compound, symmetry, system, theory, result
CdHg4SeTe4, R3m, +4.5% biaxial strain in the (11-20) plane, DFT (PBEsol), lowest Γ-point phonon frequency excluding acoustic modes (imaginary reported as negative) 18.06 cm⁻¹
Sc2InAlN4, R3m, -, DFT (PBEsol), harmonic average of the effective mass of holes over crystal directions 0.612 m0; arithmetic mean of the Voigt and Reuss shear moduli 135.3 GPa; Young's modulus E in the Hill approximation 334.8 GPa; stiffness matrix element C11 412.2 GPa; stiffness matrix element C12 127.7 GPa
BaMg2O3, Immm, at 4 GPa, QSGW, "theoretical direct gap Eg,dir 6.732 eV"
VCo3Ga4, P4/mmm, -, MACE-MPA-0 (machine-learned potential), lowest Γ-point phonon frequency excluding acoustic modes (imaginary reported as negative) 82.53 cm⁻¹